Computed values

hydroxylated α-cristobalite SiO₂(101) with 4.9 single silanols per nm², reaction O-Fe(iPr-amd)* + NH3 → O-Fe(NH2)* + HiPr-amd (co-reactant's ligand exchange; following O-H* + Fe(iPr-amd)2 → O-Fe(iPr-amd)* + HiPr-amd; the grafted Fe is bonded to one O and one OH of the surface; iPr-amd = N,N'-diisopropylacetamidinato), surface supercell of 1.63 nm² by transition-state theory on HSE06-D3(BJ)//r²SCAN+rVV10 (remark: r2SCAN+rVV10 missed its lab check on barriers; the products lie above the transition state) → log10 of the rate of crossing the barrier in s⁻¹ (from the gas at 1 Torr, per free site, 200 °C) 3.2, log10 of the rate of crossing the barrier in s⁻¹ (from the gas at 1 Torr, per free site, 300 °C) 3.0, log10 of the rate of crossing the barrier in s⁻¹ (from the gas at 1 Torr, per free site, 400 °C) 2.9, log10 of the rate constant of crossing the barrier in s⁻¹ (from the adsorbed state, 100 °C) 2.3, log10 of the rate constant of crossing the barrier in s⁻¹ (from the adsorbed state, 200 °C) 4.4, log10 of the rate constant of crossing the barrier in s⁻¹ (from the adsorbed state, 300 °C) 5.7